Crystal	Symmetry	Case	Theory	DOS within ~0.4 eV of EF [states/eV per atom]
α-Ti	-	Ir_{Ti}, 1 in 36	r²SCAN	1.191
LaSc2Ga2	No. 139	Nb_{Sc}, 1 in 10	optB88-vdW	1.020
CaMg3	No. 194	Hf_{Ca}, 1 in 12	r²SCAN+SOC	0.570
Ti2Pt3Pd3	No. 194	neutral Ti_{Pd}, 48-atom cell	r²SCAN	0.447